Q: What does MACE-MPA-0 (machine-learned potential) give for WMo2Cr (#216) (biaxial ε_∥ = -2.25%, (001) plane)?
A: The lowest optical phonon at the zone centre (negative if imaginary) is 179.2 cm⁻¹.

Q: What does r2SCAN give for Zn3HgS3Te (#25) (lattice fixed to that of Cd3HgS3Te) (remark: doubtful: the gap is so narrow that the bands may be crossed or inverted)?
A: The calculated smallest direct gap is 0.280 eV.